Computed values

Task: estimate the r2SCAN result for niobium diffusion along the Σ5 (210)[001] symmetric tilt grain boundary in fcc iridium (remark: this method missed its lab check; may depend on the cell's width).
Answer: E_m(Nb_Ir–V_Ir) along [1-20] 2.03 eV